Calculated properties

Calculations on B2 CoAl (under uniaxial strain of +1.5% in the [111] direction) with EAM (force field) yield a volume of 11.0 Å³ per atom.
Calculations on magnetite (Fe3O4) (Fd-3m) with PBE+U yield a net magnetic moment μ of 0.57 μB/atom. Experimentally, it has a saturation moment per atom of 0.571 μB (0 K).
With PBE+D3(BJ), we obtain for trigonal ordered Ga0.5Al0.5N (P3m1) a calculated min. direct gap of 2.914 eV.
With DFT (PBE), we obtain for 4H-Ge ((0001) biaxial strain, ε = +1.2%) a perpendicular strain ε⊥ along the (0001) normal of -0.481 %.
Calculations on rhombohedral ordered Ga0.5In0.5N (R-3m) (in the ScInN2 lattice) with PET-OMat-S (machine-learned potential) (remark: without LO-TO splitting) yield a highest phonon wavenumber at q = 0 (without LO–TO splitting) of 474 cm-1.
With PBE+D3(BJ), we obtain for triclinic Na2ZnSnO4 (P1) (remark: doubtful: it includes the strain energy of another functional's geometry) an E_f of -1.71 eV/atom.
Calculations on orthorhombic Fe2PtPd3Ni2 (Pmm2) ((001) biaxial strain, ε = -0.8%) with DFT (PBEsol) yield a net magnetic moment μ of 1.13 μB/atom.
Calculations on trigonal KTlCl2 (P-3m1) with r2SCAN meta-GGA yield a single-crystal elastic constant C13 of 16.28 GPa, a single-crystal elastic constant C33 of 37.96 GPa, a single-crystal elastic constant C44 of 12.80 GPa, a Poisson's ratio from the Hill-averaged bulk and shear moduli of 0.330, a polycrystalline longitudinal sound velocity of 2.768 km/s and an isotropic aggregate VS of 1.395 km/s.
Calculations on tetragonal WSe3 (P4/ncc) with PBE+D3(BJ) yield an effective mass of electrons of 0.33 m0.
With DFT (PBEsol), we obtain for Zr3Al3C5 (P63/mmc) a volume of 12.0 Å³ per atom.
Calculations on tetragonal Si5C3Ge2 (I-4m2) with DFT (PBE) yield an average DOS within approximately ±0.2 eV of the Fermi level of 0.213 states/eV per atom.
Calculations on GaSb (Pmmn) with DFT (PBE) yield a ρ_calc of 6.567 g/cm^3, a mean NN distance of 2.896 Å, a lattice parameter a of 5.569 Å, a unit-cell edge length b of 5.573 Å, a lattice parameter c of 3.120 Å and a mean distance d_avg of the 8 nearest atoms from the Ga site of 3.134 Å. As measured, GaSb (F-43m) has a density of 5.62 g/cm³ (298 K).